Task: estimate the SevenNet-0 (machine-learned potential) result for Co3Si4 [C2/m].
Answer: formation energy -0.47 eV per atom

Task: estimate the SevenNet-0 (machine-learned potential) result for VMo4Si10 [I4/mmm, #139].
Answer: bulk modulus B0 196 GPa

Q: What does PBEsol+SOC give for a neutral indium monovacancy in ordered In0.25Al0.75P0.75As0.25 [R3m, #160] (32-atom cell) (remark: doubtful: the moment doesn't fit the electron count, so bands are partly filled on this k-mesh)?
A: The total magnetization of the cell is 0.775 μ_B, the highest spin moment of any atom is 0.248 μ_B and the largest magnitude of the atomic orbital moment μL is 0.000 μ_B.

Q: What does DFT (r2SCAN) give for a neutral nickel monovacancy in Co4PtNi4 [I4/mmm, #139] (27-atom cell, from the pure elements)?
A: The formation energy E_f is 1.62 eV.

Q: What does hybrid DFT (HSE06) give for a thin film exposing the (001) face of ZrTaSi (about 7 Å thick (on the ordered crystal's own axes), with Hf for the outermost Zr)?
A: The calculated band-gap energy is 0.00 eV.

Q: What does DFT (r2SCAN) give for Hf3IrAu2Al3 [P31m]?
A: The a is 6.708 Å and the lattice parameter c is 4.099 Å.

Task: estimate the DFT-PBEsol result for Co2PdNi2 [I4/mmm].
Answer: magnetization M 1.01 μB/atom

Q: What does hybrid DFT (HSE06) give for a (010) slab of InGa2N2As [Imm2, #44] (7.3 Å film)?
A: The calculated band-gap energy is 0.00 eV.

Task: estimate the PET-OMAD-S+D3(BJ) (machine-learned potential) result for substitutional carbon on the arsenic site (site 6 of 6) in ordered Ga0.5Al1.5BAs3 [P3m1, #156] (1 in 18).
Answer: substitution energy 0.93 eV

Task: estimate the DFT (r2SCAN) result for P substituting for O (site 2 of 3) in Ba6O5F [C2/m] (1 in 15).
Answer: density of states N(E) averaged over approximately EF ± 0.4 eV 0.158 states/eV per atom

Task: estimate the HSEsol result for a (001) slab of BeP2 [P4_12_12, #92] (4.2 Å film).
Answer: E_vac − E_CBM 3.85 eV

Q: What does DFT (LDA) give for substitutional gold on the zirconium site in 1T-ZrTe2 [P-3m1, #164] (1 in 9)?
A: The density of states N(E) averaged over approximately EF ± 0.4 eV is 0.363 states/eV per atom.

Q: What does BEEF-vdW give for Sc5Pd4Al [P4/mmm]?
A: The density of states N(E) averaged over approximately EF ± 0.2 eV is 0.678 states/eV per atom.

Q: What does DFT (r2SCAN) give for a (100) slab of TaNiP [Pnma, #62] (12.1 Å film)?
A: The surface energy is 2.57 J/m^2.

Task: estimate the hybrid DFT (HSE06) result for the (11-20) surface of Zr4CuC2N [R-3m] (6.6 Å film).
Answer: calculated band-gap energy 0.00 eV

Q: What does hybrid DFT (HSE06) give for a neutral oxygen monovacancy (next to 1 Ir) in Sc2IrInO8 [Cmmm, #65] (24-atom cell, from the pure elements) (remark: doubtful: it includes the strain energy of another functional's geometry)?
A: The formation energy E_f is 1.22 eV.

Task: estimate the SevenNet-l3i5 (machine-learned potential) result for Au2Cu8Si [C2/m, #12].
Answer: bulk modulus B0 141 GPa

Q: What does r2SCAN+D3(BJ) give for RbLiZnO2 [I-4m2, #119]?
A: The V/N is 13.7 Å³ per atom.

Q: What does PET-OMAD-S (machine-learned potential) give for La2Pd6Zn [P-3m1, #164]?
A: The lowest zone-center optical phonon frequency (negative if imaginary) is 65.82 cm⁻¹.

Q: What does DFT (r2SCAN) give for CdMg3Zn2Te6 [Cm, #8]?
A: The V/N is 32.2 Å³ per atom.

Q: What does r2SCAN+SOC give for Au substituting for Ag (next to 8 Ag and 4 Zn) in Ag4Zn [C2/m] (1 in 28)?
A: The density of states N(E) averaged over approximately EF ± 0.4 eV is 0.251 states/eV per atom.

Q: What does r2SCAN+D3(BJ) give for ordered HgSe0.75S0.25 [Pm, #6]?
A: The average distance between S and its 2 nearest neighbours is 2.393 Å and the average distance between Se and its 2 nearest neighbours is 2.499 Å.

Task: estimate the DFT (r2SCAN) result for In substituting for Pd in La2Pd2O5 [P42/m] (1 in 8).
Answer: calculated energy of the lowest unoccupied state relative to the highest occupied state 0.387 eV

Q: What does sX-LDA give for the (100) surface of Cd5S2Se3 [C2] (18.9 Å film)?
A: The calculated minimum vertical band gap is 1.167 eV.